Simulation summary

| crystal | space group | system | functional | remark | result |
|---|---|---|---|---|---|
| pyrite-type magnesium fluoride | - | at T = 600 K | DFT (r2SCAN) | - | lattice thermal conductivity 5.1 W/(m K); isotopically pure lattice thermal conductivity 5.1 W/(m K); lattice thermal conductivity in 100 nm grains 4.7 W/(m K); lattice thermal diffusivity 1.3 mm²/s; isochoric heat capacity 3.91 MJ/(m³ K); heat capacity weighted anharmonic linewidth percent of frequency 4.1 |
| Fe(C4H4N8)(SCN)2·2H2O | P-1, no. 2 | - | r2SCAN+rVV10 | - | rms displacement along one axis at 0 K (Fe) 0.042 Å; rms displacement along one axis at 0 K (C) 0.065 Å; rms displacement along one axis at 0 K (O) 0.069 Å; rms displacement along one axis at 0 K (N) 0.062 Å; rms displacement along one axis at 0 K (H) 0.137 Å; rms displacement along one axis at 0 K (S) 0.066 Å |
| Sr2ZnSbN | P2_1/m, no. 11 | - | r2SCAN+rVV10 | - | rms displacement at 298 K (Sb, a) 0.090 Å; rms displacement at 298 K (Sb, b) 0.082 Å; rms displacement at 298 K (Sb, c) 0.107 Å; rms displacement at 298 K (N, a) 0.088 Å; rms displacement at 298 K (N, b) 0.104 Å; rms displacement at 298 K (N, c) 0.115 Å |
| strontium lutetium oxide | Pnma, no. 62 | - | DFT (r2SCAN) | - | electron Frohlich coupling 2.45; electron polaron binding 163 meV; electron polaron mass 1.2 m_e; mean longitudinal polar phonon 65 meV |
| MgBeSi2As4 | I-4, no. 82 | at T = 600 K | DFT (r2SCAN) | - | lattice thermal conductivity (a) 13 W/(m K); lattice thermal conductivity (b) 13 W/(m K); lattice thermal conductivity (c) 13 W/(m K) |
| Zr2NiAs2 | P6_3/mmc, no. 194 | - | r2SCAN + spin-orbit coupling | The undoped crystal's own electrons and holes change the coefficient by 10 μV/K or more up to 10²¹ per cm³ at 300 K, up to 10²¹ at 600 K and up to 10²¹ at 900 K, and the second set's often at heavier doping and lower temperature too. Those values, of which some even have their sign reversed, hang on the overlap, and on giving electrons and holes the same relaxation time. r2SCAN can close a real gap. HSE06 gives these bands no gap | undoped Seebeck coefficient (a, 300 K) -15 μV/K; undoped Seebeck coefficient (a, 600 K) -26 μV/K; undoped Seebeck coefficient (a, 900 K) -28 μV/K; undoped Seebeck coefficient (c, 300 K) -20 μV/K; undoped Seebeck coefficient (c, 600 K) -41 μV/K; undoped Seebeck coefficient (c, 900 K) -55 μV/K |
| K2PdSe2 | Immm, no. 71 | p-type transport | HSE06 + spin-orbit coupling | - | highest power factor over relaxation time (300 K) 16 ×10¹⁰ W/(m K² s); highest power factor over relaxation time (600 K) 35 ×10¹⁰ W/(m K² s); highest power factor over relaxation time (900 K) 58 ×10¹⁰ W/(m K² s) |
| Ba2SrSeO6 | Fm-3m, no. 225 | - | DFT (r2SCAN) | - | energy above hull 0.0 meV/atom; cohesive energy 4.86 eV/atom; density 6.07 g/cm³ |